DFT results

According to LC-ωPBE-D3(BJ)/SMD//B3LYP-D4, the aqueous Sn(OH)3-OSn(OH)3 + H3PO4 reaction (Sn–O cleavage, SnO2 cluster model) (3 additional explicit waters, etchant concentration 1 mol/L, via initial coordination of the entering group to the metal) (remark: this method missed its lab check; the vibrations don't confirm a saddle; includes the metal's uptake of water; the metal may hold too few waters; forms with a further bridge, which can be much lower, were left out) has a Gibbs free energy of the first transition state (Sn-O bond formation and H transfer) relative to the separated reactants at 25 °C of -68.5 kJ mol⁻¹. At the LC-ωPBE-D3(BJ)/SMD//B3LYP-D4 level, the oxidative attack of aqueous H2O2, together with HCl, on the Ge–Si bond of the SiGe model cluster GeH(OH)2-SiH3 (microsolvated by 3 additional waters, 1 M etchant with its components preassociated, oxidation via a stepwise route) (remark: this method missed its lab check; in ωB97M-V/SMD it lies below a neighboring minimum, so is no barrier from that side) shows a ΔG‡(TS1) relative to separated reactants (Si–O formation + 2 H transfers, 25 °C) of 55.8 kJ mol⁻¹. According to r2SCAN-D4/SMD//B3LYP-D4, the aqueous cleavage of the Ge-Ge bond of GeH3-GeH3 (a cluster model of germanium) by NH2O⁻ (adduct-free direct pathway, 1 M etchant, 3 added explicit waters) (remark: this method missed its lab check; the vibrations don't confirm a saddle) has a free energy ΔG at 25 °C of the first activated complex, in which Ge-O forms as Ge-Ge breaks, taking the separated reactants as zero of 92.5 kJ mol⁻¹. According to LC-ωPBE-D3(BJ)/SMD//B3LYP-D4, rupture of the Si–O linkage of SiH(CH3)2–OSiH3 by aqueous HF, as a cluster model of a silylated oxide or low-k film (explicit solvation by 3 further H2O, 1 mol dm⁻³ etchant, by an associative mechanism) (remark: this method missed its lab check; in ωB97M-V/SMD it lies below a neighboring minimum, so is no barrier from that side) has a ΔG‡(TS1) relative to separated reactants (Si–F formation + 2 H transfers, 25 °C) of 81.0 kJ mol⁻¹.